Simulation summary

PtRbH₂Cl₈ (P1̄) / r2SCAN+rVV10 / electron density-of-states effective mass: 3.8 m₀ / conduction band effective density of states Nc at 300 K: 1.8e+20 cm⁻³ / splitting between the lowest CB and the next like-spin CB: 1.86 eV / separation between the spin-up and spin-down conduction band minima: 1.81 eV / mh*: 4.5 m₀ / mdh*: 6.4 m₀
Sr-Pd-Bi compound Sr₂Pd₆Bi (C2/m) / DFT (r2SCAN) / reflectivity at 450 nm: 47 % / reflectivity at 550 nm: 49 % / reflectivity at 633 nm: 56 % / reflectivity at 650 nm: 56 %
Ti-Ir-Zn-Al compound TiIrZnAl (F4̄3m) / DFT (r2SCAN) / avg. Bader vol. (Ti): 9.4 Å3 / avg. Bader vol. (Ir): 27.6 Å3 / avg. Bader vol. (Zn): 13.9 Å3 / avg. Bader vol. (Al): 6.3 Å3
SnSc₃CN (P3̄m1) / DFT (r2SCAN) / scandium 3d density of states at the Fermi energy per eV per scandium atom: 0.33 / tin 5s density of states at the Fermi energy per eV per tin atom: 0.034 / tin 5p density of states at the Fermi energy per eV per tin atom: 0.21 / carbon 2p density of states at the Fermi energy per eV per carbon atom: 0.69 / nitrogen 2p density of states at the Fermi energy per eV per nitrogen atom: 0.014